Calculated properties

r2SCAN meta-GGA predicts that fluorite CdF2 in Fm-3m has a net magnetic moment μ of 0.00 μ_B/atom.

r2SCAN+rVV10 predicts that the Mg2CdSe3 (110) surface in Cmc21 has a specific surface energy of 0.53 J/m2.